DFT results

1. 1T-SnSe2 (P-3m1), +1.5% shear strain between [11-20] and [1-100]: HSE06+D3 mean nearest-neighbour (NN) spacing 2.688 Å, shortest bond length from Sn to its first coordination sphere 2.688 Å, distance from Sn to its farthest first-shell neighbor 2.710 Å
2. Ru$_2$TaNbN$_4$ (No. 156), at the lattice parameters of Ti$_2$TaNbN$_4$: DFT-r2SCAN mean nearest-neighbour (NN) spacing 1.956 Å, average Ru-site bond length (4 nearest neighbors) 1.981 Å
3. CdHgZn$_2$S$_4$ (No. 111), +5.4% shear deformation between [110] and [001]: DFT-HSE06 mean nearest-neighbour (NN) spacing 2.403 Å, shortest bond length from S to its first coordination sphere 2.354 Å, distance from S to its farthest first-shell neighbor 2.551 Å
4. Ru$_2$IrNi$_2$Al$_5$ (No. 99), +3% uniaxial deformation along [100], cell otherwise fixed: DFT-r2SCAN mean nearest-neighbour (NN) spacing 2.547 Å, shortest bond length from Al to its first coordination sphere 2.509 Å, distance from Al to its farthest first-shell neighbor 3.063 Å
5. VCuAl (No. 107), at the lattice parameters of TaCuAl: DFT-r2SCAN mean nearest-neighbour (NN) spacing 2.643 Å, average V-site bond length (12 nearest neighbors) 2.778 Å
6. MoPt$_3$ (No. 221), at the lattice parameters of CrPt$_3$: DFT-r2SCAN mean nearest-neighbour (NN) spacing 2.755 Å, average Mo-site bond length (12 nearest neighbors) 2.755 Å
7. SrPt$_2$Hg$_3$ (No. 191), +2.25% shear deformation between [0001] and [11$\bar{2}$0]: DFT-PBEsol mean nearest-neighbour (NN) spacing 2.859 Å, shortest bond length from Hg to its first coordination sphere 2.743 Å, distance from Hg to its farthest first-shell neighbor 2.958 Å
8. In$_2$Al$_2$P$_3$Sb (No. 160), at the lattice parameters of Ga$_2$Al$_2$P$_3$Sb: DFT-r2SCAN mean nearest-neighbour (NN) spacing 2.379 Å, average In-site bond length (4 nearest neighbors) 2.484 Å
9. Cs2H2SSe (Pm), on the lattice of Rb2H2SSe: DFT-r2SCAN mean nearest-neighbour (NN) spacing 1.995 Å, average Cs-site bond length (10 nearest neighbors) 3.428 Å
10. L12 Au$_3$Cu, -4.5% uniaxial deformation along [111], cell otherwise fixed: DFT-r2SCAN mean nearest-neighbour (NN) spacing 2.752 Å, shortest bond length from Au to its first coordination sphere 2.752 Å, distance from Au to its farthest first-shell neighbor 2.836 Å
11. IrGaAl$_2$ (No. 63), at the lattice parameters of CoGaAl$_2$: DFT-r2SCAN mean nearest-neighbour (NN) spacing 2.506 Å, average Ir-site bond length (9 nearest neighbors) 2.521 Å
12. Ti$_2$N (No. 164), +3.6% shear deformation between [11$\bar{2}$0] and [1$\bar{1}$00]: DFT-r2SCAN mean nearest-neighbour (NN) spacing 2.059 Å, shortest bond length from N to its first coordination sphere 2.059 Å, distance from N to its farthest first-shell neighbor 2.123 Å
13. Ti$_2$ZnPb (No. 123), at the lattice parameters of Ti$_2$ZnGa: DFT-r2SCAN mean nearest-neighbour (NN) spacing 2.769 Å, average Pb-site bond length (12 nearest neighbors) 2.788 Å
14. pyrochlore Lu$_2$V$_2$O$_7$, +2.4% uniaxial deformation along [110], cell otherwise fixed: DFT-r2SCAN mean nearest-neighbour (NN) spacing 1.995 Å, shortest bond length from V to its first coordination sphere 1.920 Å, distance from V to its farthest first-shell neighbor 1.969 Å
15. CsCuC$_2$ (No. 131), +1.5% uniaxial deformation along [110], cell otherwise fixed: DFT-r2SCAN mean nearest-neighbour (NN) spacing 1.948 Å, shortest bond length from Cs to its first coordination sphere 3.445 Å, distance from Cs to its farthest first-shell neighbor 3.456 Å
16. K3Ga3S3Te2Se (P31m), on the lattice of Tl3Ga3S3Te2Se: r2SCAN+D3(BJ) mean nearest-neighbour (NN) spacing 2.742 Å, average K-site bond length (4 nearest neighbors) 3.362 Å
17. InAl3Sb4 (Pmm2), +1.6% uniaxial strain along [100], other dimensions held: DFT-r2SCAN mean nearest-neighbour (NN) spacing 2.700 Å, shortest bond length from Al to its first coordination sphere 2.675 Å, distance from Al to its farthest first-shell neighbor 2.714 Å
18. KSc2NbO6 (R3), on the lattice of KLu2NbO6: DFT-r2SCAN mean nearest-neighbour (NN) spacing 2.069 Å, average Sc-site bond length (6 nearest neighbors) 2.215 Å
19. Al4NPAs2 (P-4m2), on the lattice of Ga4NPAs2: DFT-r2SCAN mean nearest-neighbour (NN) spacing 2.266 Å, d$_{avg}$ (Al site to first-shell neighbours) 2.282 Å
20. GeSi$_2$ (No. 119), -3% equibiaxial strain in (001), other strain components zero: DFT-r2SCAN mean nearest-neighbour (NN) spacing 2.331 Å, shortest bond length from Ge to its first coordination sphere 2.345 Å, distance from Ge to its farthest first-shell neighbor 2.350 Å
21. Ti$_2$Ge$_5$C$_7$ (No. 160), at the lattice parameters of Ti$_2$Si$_5$C$_7$: DFT-HSE06 mean nearest-neighbour (NN) spacing 1.919 Å, average Ge-site bond length (4 nearest neighbors) 1.918 Å
22. Ca$_2$Ag$_3$ (No. 71), at the lattice parameters of Ca$_2$Pd$_3$: DFT-r2SCAN mean nearest-neighbour (NN) spacing 2.749 Å, d$_{avg}$ (Ag site to first-shell neighbours) 2.872 Å
23. Sr$_4$Te$_3$ (No. 166), +2% uniaxial deformation along [11$\bar{2}$0], cell otherwise fixed: DFT-r2SCAN mean nearest-neighbour (NN) spacing 3.342 Å, shortest bond length from Te to its first coordination sphere 3.334 Å, distance from Te to its farthest first-shell neighbor 3.371 Å
24. CaAuO$_2$ (No. 12), at the lattice parameters of SrAuO$_2$: DFT-r2SCAN mean nearest-neighbour (NN) spacing 2.182 Å, average Ca-site bond length (6 nearest neighbors) 2.577 Å
25. Ba$_3$B$_2$Sn$_3$O$_{12}$ (No. 189), at the lattice parameters of Ba$_3$B$_2$Ti$_3$O$_{12}$: DFT-r2SCAN mean nearest-neighbour (NN) spacing 1.811 Å, average Sn-site bond length (6 nearest neighbors) 2.014 Å
26. MoTaSe4 (P-6m2), on the lattice of MoVSe4: r2SCAN+D3(BJ) mean nearest-neighbour (NN) spacing 2.543 Å, average Ta-site bond length (6 nearest neighbors) 2.561 Å
27. ScTaO$_2$ (No. 160), at the lattice parameters of ScTaN$_2$: DFT-PBEsol mean nearest-neighbour (NN) spacing 2.181 Å, average O-site bond length (6 nearest neighbors) 2.209 Å
28. Nb$_2$TiMo (No. 216), at the lattice parameters of Nb$_2$WMo: DFT-r2SCAN mean nearest-neighbour (NN) spacing 2.790 Å, average Ti-site bond length (8 nearest neighbors) 2.790 Å
29. Lu$_2$Mn$_3$NiSn$_4$ (No. 21): DFT-PBEsol mean nearest-neighbour (NN) spacing 2.667 Å, a 5.736 Å, lattice constant b 11.74 Å, lattice constant c 5.734 Å, average Sn-site bond length (5 nearest neighbors) 2.595 Å
30. β-Si$_3$N$_4$ (No. 176), +3.38% shear deformation between [0001] and [11$\bar{2}$0]: DFT-HSE06 mean nearest-neighbour (NN) spacing 1.730 Å, shortest bond length from Si to its first coordination sphere 1.728 Å, distance from Si to its farthest first-shell neighbor 1.738 Å
31. MgV$_2$O$_6$ (No. 12), +1.6% equibiaxial strain in (001), other strain components zero: DFT-r2SCAN (remark: doubtful: this method may have relaxed the cell to another structure than the given one) mean nearest-neighbour (NN) spacing 1.736 Å, shortest bond length from O to its first coordination sphere 1.628 Å, distance from O to its farthest first-shell neighbor 2.310 Å
32. HgGa$_4$Sb$_4$Te (No. 160), +2% uniaxial deformation along [11$\bar{2}$0], cell otherwise fixed: DFT-r2SCAN mean nearest-neighbour (NN) spacing 2.673 Å, shortest bond length from Ga to its first coordination sphere 2.642 Å, distance from Ga to its farthest first-shell neighbor 2.700 Å